{"compound": "single interstitial Zn atom in a-Si2N2O", "system": "mean over cells' lowest sites", "method": "r2SCAN", "remark": "not checked against measurements; a learned potential made the glass; the guest binds to a flaw of the glass in some cells", "transition level above valence band (+2/0) [eV]": 1.08}
{"compound": "bixbyite indium oxide", "system": "Re(In) defect, on the In site with 6 O neighbours at a mean 2.19 Å, net spin 0 μB at charge +4 and 1 μB at charge +3", "method": "r2SCAN", "remark": "this method missed its lab check", "transition level above valence band (+4/+3) [eV]": 0.16, "transition level below conduction band (+4/+3) [eV]": 1.51}
{"compound": "α-gallium nitride", "system": "Ta(i) defect, net spin 0 μB at charge +5 and 1 μB at charge +4", "method": "r2SCAN", "remark": "the same atoms are lower as another defect; an unsure charge correction; this method missed its lab check", "transition level above valence band (+5/+4) [eV]": 0.16, "transition level below conduction band (+5/+4) [eV]": 2.20}
{"compound": "monoclinic hafnium oxide", "space_group": "P2_1/c", "system": "Vac(O)-Sr(Hf) pair, on the O site with 3 Hf neighbours at a mean 2.08 Å, net spin 0 μB at charge +2 and 1 μB at charge +1, in a metastable form at charge +1", "method": "HSE06", "remark": "one charge is never the lowest (negative U)", "transition level above valence band (+2/+1) [eV]": 3.85, "transition level below conduction band (+2/+1) [eV]": 1.87}
{"compound": "cubic ordered Ga0.875Al0.125As", "space_group": "F-43m", "system": "W(Al) defect, an ordered alloy", "method": "HSE06", "remark": "spin-orbit coupling matters here, and is left out; less sure for a partly filled d or f shell; a charge may not be stable", "transition level above valence band (0/-1) [eV]": 1.39, "transition level below conduction band (0/-1) [eV]": 0.09}
{"compound": "3C-silicon carbide", "system": "Sc(Si) defect, in its lowest form at each charge", "method": "r2SCAN", "remark": "the spin is unsure; one charge would lose its carrier to a band; not checked against measurements", "transition level above valence band (+1/0) [eV]": -0.17, "pressure coefficient of the transition level's height above the valence band (+1/0) [meV/GPa]": 0, "pressure coefficient of the transition level's depth below the conduction band (+1/0) [meV/GPa]": -3}
{"compound": "α-alumina", "system": "La(Al)-C(Al) pair, in its lowest form at each charge", "method": "r2SCAN", "remark": "its two charges lie on unlike sites or axes; not checked against measurements", "transition level above valence band (+1/0) [eV]": 3.61, "pressure coefficient of the transition level's height above the valence band (+1/0) [meV/GPa]": -1, "pressure coefficient of the transition level's depth below the conduction band (+1/0) [meV/GPa]": 50}
{"compound": "cubic yttrium oxide", "system": "vanadium substitutional on yttrium, on the Y site with 6 O neighbours at a mean 2.28 Å, net spin 1 μB at charge +1 and 2 μB at charge 0", "method": "DD-r²SCAN", "transition level above valence band (+1/0) [eV]": 2.94, "transition level below conduction band (+1/0) [eV]": 3.88}
{"compound": "ZB indium phosphide", "system": "Vac(P)-Sn(In) pair, in its lowest form at each charge", "method": "r2SCAN", "transition level above valence band (+2/0) [eV]": 0.50, "pressure coefficient of the transition level's height above the valence band (+2/0) [meV/GPa]": -65, "pressure coefficient of the transition level's depth below the conduction band (+2/0) [meV/GPa]": 150}
{"compound": "free-standing 2H-MoS2 monolayer with Pd at the Mo site", "method": "rev-vdW-DF2", "remark": "such values missed their lab check", "transition level above valence band (0/-1) [eV]": 1.34, "transition level below conduction band (0/-1) [eV]": 0.38}
{"compound": "rhombohedral PZT 50/50", "space_group": "R3m", "system": "Rh(Pb) defect, on the 3a site with 9 O neighbours at a mean 2.77 Å", "method": "r²SCAN with HSE06 band edges", "remark": "less sure for a partly filled d or f shell; the host's gap is unsure", "transition level above valence band (+4/+2) [eV]": 0.47, "transition level below conduction band (+4/+2) [eV]": 3.41, "transition level above valence band (+2/+1) [eV]": 0.72, "transition level below conduction band (+2/+1) [eV]": 3.16}
{"compound": "monoclinic Al7BN8", "space_group": "Cm", "system": "Mn(Al) defect, an ordered alloy, on the 4b site with 4 N neighbours at a mean 1.90 Å", "method": "DD-RSH-CAM", "remark": "less sure for a partly filled d or f shell; a charge may not be stable; this method missed its lab check", "transition level above valence band (+3/+2) [eV]": 0.24, "transition level below conduction band (+3/+2) [eV]": 5.65}